Calculated properties

At the r2SCAN+rVV10 level, AgCu2GaTe4 in I-42m shows an ε1 at 633 nm of 1.4 and an ε″(633 nm) of 1.0.

According to r²SCAN, orthorhombic TiZr4 in Ibam has an ε1 at 633 nm of -0.41 and an ε″(633 nm) of 24.

At the r²SCAN level, orthorhombic Rh3Ru3V2 in Pmmm shows an ε1 at 633 nm of -6.5 and an ε″(633 nm) of 57.

At the r²SCAN level, monoclinic Ga2In6Ca in C2/m shows an ε1 at 633 nm of -32 and an ε″(633 nm) of 23.

At the r2SCAN+rVV10 level, monoclinic ThY2Rb3S6 in C2/m shows an ε1 at 633 nm of 3.6 and an ε″(633 nm) of 0.13.

According to r²SCAN, hcp Rh in P63/mmc has an ε1 at 633 nm of -30 and an ε″(633 nm) of 39.

According to r²SCAN, orthorhombic Ir3W2B5 in Imm2 has an ε1 at 633 nm of 3.6 and an ε″(633 nm) of 23.

At the r²SCAN level, tetragonal ZnIr3La2As4 in P-4m2 shows an ε1 at 633 nm of 4.5 and an ε″(633 nm) of 14.

According to r²SCAN, Sc6Ni5Zn in Cmmm has an ε1 at 633 nm of 0.27 and an ε″(633 nm) of 6.8.

According to r²SCAN, hexagonal Zr4C3As in P6_3/mmc has an ε1 at 633 nm of 5.1 and an ε″(633 nm) of 12.

According to r²SCAN, orthorhombic RhMgSc2 in Immm has an ε1 at 633 nm of 0.98 and an ε″(633 nm) of 23.

According to r²SCAN, HfTi2InC in P4/mmm has an ε1 at 633 nm of 17 and an ε″(633 nm) of 15.